## LaPtPb₂Si (space group I4mm), uniaxial strain ∥ [110]: -2.4%
HSE12 results
electronic DOS in a window of about ±0.2 eV centered on the Fermi energy: 0.243 states/eV per atom

## MgSb2O6 (space group C2/m)
DFT (r2SCAN) results
E_onset (α = 10 μm⁻¹): 3.981 eV
reflectance at 589 nm: 11.75 %
n(589 nm): 2.042
absorption index k at 589 nm: 0.036
n(193 nm): 1.976
absorption index k at 193 nm: 0.545
experimental value: MgSb2O6 (bystromite, P42/mnm): refractive index = 1.885 (at 589 nm)

## UNi5 (space group F-43m), +3% biaxial strain in the (001) plane, other dimensions held
MACE-MPA-0 (machine-learned potential) results
remark: without LO-TO splitting
top zone-centre optical mode: 302 cm^-1

## Co5Ru2 (space group C2/m)
DFT-PBEsol results
theoretical density: 10.76 g/cm³
average nearest-neighbor distance: 2.470 Å
lattice parameter a: 7.885 Å
b lattice parameter: 3.510 Å
lattice constant c: 5.592 Å
∠(a, c) of the conventional cell: 97.66 degrees

## CdInPS (space group R3m)
DFT-PBEsol results
E_f: -0.40 eV per atom

## La₄AgZn₂Al (space group C2/m), C2/m atomic arrangement
hybrid DFT (HSE06) results
calculated band gap: 0.00 eV

## Pd₈Si₂Bi (space group C2/m)
r2SCAN+SOC results
remark: doubtful: it includes the strain energy of another functional's geometry
E_f: -0.49 eV per atom

## Na₃VTe₄ (space group P4̄3m), cell parameters taken from Ag₃VTe₄
r2SCAN+SOC results
calculated band gap: 0.79 eV

## Al₇PSb₆ (space group I4̄m2)
DFT-PBEsol results
E_f: -0.14 eV per atom

## Cs₂LiNF₆ (space group Fm3̄m), at 3 GPa
DFT (r2SCAN) results
softest optical mode frequency at q = 0 (negative if unstable): -358.4 cm^-1

## TaTi₃V₆W₂ (space group R3̄m), R3̄m-type order, 38% pairs of dissimilar atoms
DFT (r2SCAN) results
theoretical density: 9.002 g/cm³
average nearest-neighbor distance: 2.672 Å
lattice parameter a: 5.075 Å
lattice constant c: 49.52 Å

## Ba₂Pd₆GaAs (space group R3̄m), uniaxial strain ∥ [0001]: -1%
r2SCAN+rVV10 results
mean atomic volume: 21.5 Å³ per atom

## ordered ZnTe₀.₂₅S₀.₂₅Se₀.₅ (space group Cm), uniaxial strain ∥ [010]: -1.2%
DFT (r2SCAN) results
calculated minimum direct band gap: 1.342 eV

## Pb₄H₈N₂S₂ (space group C2/c), cell parameters taken from Sn₄H₈N₂S₂
r2SCAN+rVV10 results
average nearest-neighbor distance: 1.545 Å
average of the 2 shortest interatomic distances from the Pb site: 2.138 Å

## ordered Ta₀.₂₅Nb₀.₇₅AsSe (space group C2)
DFT-PBEsol results
mean atomic volume: 18.4 Å³ per atom

## Y₃Cu₄As₄ (space group Immm)
DFT (r2SCAN) results
calculated band gap: 0.00 eV